With MS-B86bl, we obtain for CuS₄SbTl₂ in I-42m, no. 121 a density of states N(E) averaged over approximately E_F ± 0.2 eV of 0.126 states/eV per atom.
Calculations on L21 Ru₂SiV (at a pressure of 5 GPa) with PBEsol (remark: not the ground state) yield a density of states N(E) averaged over approximately E_F ± 0.2 eV of 0.828 states/eV per atom, an avg. Fermi velocity v_F of 2.081 10⁵ m/s, a spin polarization near E_F of 66.76 % and a largest local magnetic moment (spin contribution) of 0.740 μB.
With PBEsol, we obtain for Pd2AuIn in P4/mmm a density of states N(E) averaged over approximately E_F ± 0.2 eV of 0.175 states/eV per atom, an avg. Fermi velocity v_F of 6.170 10⁵ m/s, an arithmetic mean of the Voigt and Reuss shear moduli of 61.80 GPa, a modulus of elasticity (Hill average) of 165.1 GPa, a C11 of 227.7 GPa and a C12 of 129.2 GPa.
With LDA, we obtain for Lu4Au3Li in P4/mmm a density of states N(E) averaged over approximately E_F ± 0.2 eV of 0.527 states/eV per atom.
Calculations on IrMoNiW in Pmmm, no. 47 with r²SCAN+rVV10 yield a density of states N(E) averaged over approximately E_F ± 0.2 eV of 0.613 states/eV per atom and an avg. Fermi velocity v_F of 4.418 10⁵ m/s.
Calculations on Hf2SSeTe2 in P3m1 with rVV10 yield a density of states N(E) averaged over approximately E_F ± 0.2 eV of 0.198 states/eV per atom, an arithmetic mean of the Voigt and Reuss shear moduli of 19.63 GPa, a modulus of elasticity (Hill average) of 48.93 GPa, a C11 of 90.69 GPa, a C12 of 19.85 GPa and a C13 of 13.24 GPa.
Calculations on MoSSe in P2₁/m, no. 11 with r²SCAN+rVV10 yield a density of states N(E) averaged over approximately E_F ± 0.2 eV of 0.199 states/eV per atom.
With HSE06, we obtain for NbRu₃ in Pm-3m, no. 221 (at the lattice parameters of NbNi₃) a density of states N(E) averaged over approximately E_F ± 0.2 eV of 0.715 states/eV per atom and an avg. Fermi velocity v_F of 7.215 10⁵ m/s.
Calculations on Cu₄LaRh₂ in I4/mmm, no. 139 with r²SCAN-L yield a density of states N(E) averaged over approximately E_F ± 0.2 eV of 0.923 states/eV per atom.
With PBEsol, we obtain for Au₃Ca₂ in P-3m1, no. 164 (at the lattice parameters of Ca₂Cu₃) a density of states N(E) averaged over approximately E_F ± 0.2 eV of 0.395 states/eV per atom, a direction-averaged ω_p of 3.760 eV, an ω_p (basal plane) of 3.955 eV, a c-axis unscreened plasma energy of 3.336 eV, a bulk resistivity × MFP, directional mean of 21.50 10⁻¹⁶ Ω m² and an in-plane ρλ product of 20.12 10⁻¹⁶ Ω m².
Calculations on AlCoCuTi in Pmmm, no. 47 with LDA yield a density of states N(E) averaged over approximately E_F ± 0.2 eV of 0.796 states/eV per atom and an avg. Fermi velocity v_F of 3.287 10⁵ m/s.
Calculations on CuHf₃Mg₂ in P4/mmm, no. 123 with MS-PBEl yield a density of states N(E) averaged over approximately E_F ± 0.2 eV of 1.081 states/eV per atom.